Calculated properties

transition-state theory on ωB97M-V//r2SCAN+rVV10 predicts that H2O adsorbed on a full inhibitor layer of butyl(dimethylamino)dimethylsilane (bound by SiMe2(nBu)(NMe2) + H* → SiC6H15* + C2H7N; 2.1 per nm²) on a-SiO2 (4.1 OH/nm²) (1.45 nm² periodic slab, gas held at 10 Pa) (remark: r2SCAN+rVV10 missed its lab check on layers' densities and losses; one patch of a glass that a learned potential made; the slab has a lower form) has a common logarithm of the fraction of sites occupied by the intact molecule at equilibrium at 250 °C, disregarding reactions of -8.4.
transition-state theory on r2SCAN+rVV10 predicts that (cyclopentadienyl)tris(dimethylamido)hafnium adsorbed on a full inhibitor layer of octylphosphonic acid (bound by OctPO3H2 + OH* → PC8H17O3* + H* + H2O; 5.0 per nm²), less one molecule per cell, on a-HfO2 (6.7 OH/nm²) (1.19 nm² periodic slab, gas held at 10 Pa) (remark: not checked against measurements; one patch of a glass that a learned potential made; the reference layer relaxed to a lower form; with estimated vibrations) has a common logarithm of the fraction of sites occupied by the intact molecule at equilibrium at 250 °C, disregarding reactions of -8.7.
transition-state theory on optB88-vdW//r2SCAN+rVV10 gives tricarbonyl(trimethylenemethane)ruthenium adsorbed on a full inhibitor layer of (dimethylamino)trimethylsilane (bound by SiMe3(NMe2) → SiC5H14N* + ½ H2; 2.0 per nm²) on bare Cu(100) (1.01 nm² cell, gas at 10 Pa) (remark: not checked against measurements; with estimated vibrations) a common logarithm of the fraction of sites occupied by the intact molecule at equilibrium at 250 °C, disregarding reactions of -7.3.
transition-state theory on r2SCAN+rVV10 predicts that methoxo(methyl)bis(methylcyclopentadienyl)hafnium adsorbed on amorphous Al2O3 slab terminated by 7.2 F per nm² (2.22 nm² periodic slab, gas held at 10 Pa) (remark: not checked against measurements; one patch of a glass that a learned potential made; the slab has a lower form) has a common logarithm of the fraction of sites occupied by the intact molecule at equilibrium at 250 °C, disregarding reactions of 0.0.
transition-state theory on rev-vdW-DF2//r2SCAN+rVV10 predicts that tricarbonyl(trimethylenemethane)ruthenium adsorbed on a full inhibitor layer of 1,3-diisopropylimidazol-2-ylidene (bound by IiPr → C9H15N2* + ½ H2; 1.7 per nm²), less one molecule per cell, on bare TiN(100) (1.78 nm² cell, gas at 10 Pa) (remark: not checked against measurements; with estimated vibrations) has a common logarithm of the fraction of sites occupied by the intact molecule at equilibrium at 250 °C, disregarding reactions of -6.0.
transition-state theory on r2SCAN+rVV10 predicts that MoCl5 adsorbed on a full inhibitor layer of butylsilane (bound by SiH3(nBu) → SiC4H11* + ½ H2; 4.7 per nm²), less one molecule per cell, on bare W(110) (1.48 nm² cell, gas at 10 Pa) (remark: not checked against measurements; the adsorbed precursor is ionized, so this holds only at about one per cell; the reference layer relaxed to a lower form; with estimated vibrations) has a common logarithm of the fraction of sites occupied by the intact molecule at equilibrium at 400 °C, disregarding reactions of 0.0.
transition-state theory on optB88-vdW//r2SCAN+rVV10 gives (cyclopentadienyl)tris(dimethylamido)hafnium adsorbed on a full inhibitor layer of (dimethylamino)dimethyl(octyl)silane (bound by SiMe2(nOct)(NMe2) → SiC12H28N* + ½ H2; 1.9 per nm²), less one molecule per cell, on bare Ru(0001) (1.57 nm² cell, gas at 10 Pa) (remark: not checked against measurements; a better pose may have been missed; the inhibitors move aside, over an unknown barrier; the reference layer relaxed to a lower form; with estimated vibrations) a common logarithm of the fraction of sites occupied by the intact molecule at equilibrium at 250 °C, disregarding reactions of -1.9.
transition-state theory on rev-vdW-DF2//r2SCAN+rVV10 gives bis(cyclopentadienyl)dihydridomolybdenum adsorbed on a full inhibitor layer of acetic acid (bound by AcOH → C2H3O* + O* + ½ H2; 3.9 per nm²) on clean (110) facet of Mo (1.54 nm² periodic slab, gas held at 10 Pa) (remark: not checked against measurements; with estimated vibrations) a common logarithm of the fraction of sites occupied by the intact molecule at equilibrium at 250 °C, disregarding reactions of -7.1.